Calculated properties

BaAgI3 in C2/m, (001) surface, 20.3 Å film
functional: MACE-MPA-0 (machine-learned potential)
specific surface energy: 0.14 J m⁻²

In2Te in P-3m1, (0001) surface, 11.0 Å film
functional: WC
remark: doubtful: it includes the strain energy of another functional's geometry
specific surface energy: 0.39 J m⁻²

MgNi2Al in Fm-3m, (110) surface, 10.3 Å film
functional: PET-OMat-S (machine-learned potential)
specific surface energy: 1.35 J m⁻²

orthorhombic CsPbBr3 in Cmcm
functional: PBEsol
formation energy: -1.42 eV per atom

ordered YPt2In0.5Al0.5, (10-10) thin film, thickness of about 8 Å, with substitution of the outermost Pt by Ni
functional: HISS
electronic density of states near the Fermi level (within about 0.2 eV): 0.477 states/eV per atom

Na2Sb2SeS3 in Pm
functional: LAK
remark: doubtful: it includes the strain energy of another functional's geometry
NaSbSe2–NaSbS2 mixing energy (R-3m endmembers as reference): -17.59 meV per atom

Zr4NiGa in I422, (100) surface, 13.3 Å film
functional: HSE06
remark: doubtful: it includes the strain energy of another functional's geometry
specific surface energy: 1.93 J m⁻²

Sr2TeH2 in I4/mmm, (100) surface, 12.3 Å film
functional: mBEEF
ionization potential: 2.54 eV

orthorhombic Fe5As in Cmmm, (010) surface, 17.8 Å thin film
functional: BEEF-vdW
E_vac − E_F: 5.19 eV

Tl2CO3 in C2/m, (001) surface, 19.2 Å film
functional: r2SCAN
calculated E_g (direct): 3.319 eV

SnGeHf2Br12 in C2/m
functional: MS0
remark: doubtful: it includes the strain energy of another functional's geometry
SnHfBr6–GeHfBr6 mixing energy (C2/m endmembers as reference): 1.326 meV per atom

omega-phase Ti, Bi at a substitutional site (11-fold site), 1/36 substitution
functional: PBEsol
electronic density of states near the Fermi level (within about 0.4 eV): 1.197 states/eV per atom

Ag2Cu3Al8 in Cmmm, (110) surface, 13.7 Å film
functional: HSEsol
calculated E_g: 0.00 eV

orthorhombic Ba2ZnBi2 in Cmc21, (100) surface, 4.9 Å thin film
functional: HSE06
electron affinity χ: 1.59 eV

monoclinic RbCl2F in Cm
functional: PBEsol
atomic volume: 31.2 Å³ per atom

tetragonal LaTiSb2 in P4/nmm
functional: HSEsol
calculated E_g: 0.00 eV

orthorhombic BaMg2O3 in Immm, (100) surface, 3.5 Å thin film
functional: r2SCAN
specific surface energy: 1.20 J m⁻²

monoclinic Ca5LaN4 in C2/m, (010) surface, 5.4 Å thin film
functional: r2SCAN
E_vac − E_F: 2.29 eV

K2AsHF6 in P1, neutral F vacancy (site 5 of 6), 30-atom cell, from the pure elements
functional: PBEsol
ΔE_f: 4.41 eV

monoclinic Zr2Ta2WC5 in Cm, neutral C vacancy defect (site 3 of 5), supercell size: 30 atoms
functional: r2SCAN
avg. 1NN radial relaxation around the defect (+ outward, − inward): 0.111 Å
largest host-atom relaxation distance: 0.147 Å

CoPd3Ni3 in R3m, (11-20) surface, 6.5 Å film
functional: r2SCAN
E_vac − E_F: 4.47 eV

rhombohedral Mn2Cr3AlSe8 in R-3m, S substituting for Se (next to 3 Cr and 1 Mn), 1/16 substitution
functional: AK13
total spin moment per cell: 38 μB
largest atomic spin magnetic moment: 4.450 μB

Cr5S8 in C2/m, Se substituting for S (site 2 of 3), 1 in 16
functional: r2SCAN
remark: not the ground state
substitutional energy: 0.35 eV

rhombohedral Ti2SbTe2 in R-3m, freestanding sheet, 2-layer stack
functional: HSEsol
E_vac − E_F: 4.78 eV

tetragonal WO3 in P4/ncc, Hf substituting for W, 1/8 substitution
functional: PBEsol
cell length a: 5.404 Å
c-axis length: 7.801 Å
⟨d_NN⟩ (dopant site, 6-fold coordination): 2.030 Å
change in average atomic volume: 2.147 %

Hf5NbIn2 in I4/mmm, (100) surface, 10.8 Å film
functional: r2SCAN
average nearest-neighbor distance: 3.012 Å
slab thickness between the outermost nuclei: 9.022 Å
shortest interatomic distance: 2.907 Å

tetragonal Cu4Sn in P4/nbm
functional: HSE06
formation energy: 0.10 eV per atom

rhombohedral PtAu8Ag6 in R-3, (10-11) surface, 11.7 Å thin film
functional: PET-OMAD-S (machine-learned potential)
specific surface energy: 1.09 J m⁻²

tetragonal YOs2Si2 in I4/mmm
functional: PET-OMat-S (machine-learned potential)
formation energy: -0.73 eV per atom

tetragonal ordered Ba1.5Ca0.5Mg in P4/mmm, neutral Mg vacancy defect, relative to the pure elements, supercell of 24 atoms
functional: vdW-DF-C09
remark: doubtful: it includes the strain energy of another functional's geometry
ΔE_f: 1.56 eV

monoclinic BaAs3 in P21/c, (010) surface, 11.7 Å thin film
functional: LDA
remark: doubtful: it includes the strain energy of another functional's geometry
specific surface energy: 0.57 J m⁻²

orthorhombic Pb3CdTe4 in Cmmm, Li substituting for Pb (site 2 of 2), 1/12 substitution
functional: r2SCAN
substitutional energy: -0.33 eV